Calculated properties

formula; symmetry; method; mean electron effective mass [electron masses]
banalsite (Na₂BaAl₄Si₄O₁₆); Iba2, no. 45; r2SCAN meta-GGA; 0.49
RbMn₃AlO₈; Cm, no. 8; r2SCAN+U; 12.00
La₂WO₆; Pbca, no. 61; r2SCAN meta-GGA; 2.20
Ba3Si2P4; C2/c; r2SCAN+rVV10; 0.44
K₂PbSnTe₄; I4̄2m, no. 121; r2SCAN+rVV10; 0.36
MnHfSe₃; Ama2, no. 40; r2SCAN+rVV10; 0.78
RbGe; I4₁/acd, no. 142; r2SCAN meta-GGA; 0.43
Rb2TlCrF6; Fm-3m; r2SCAN+U; 11.00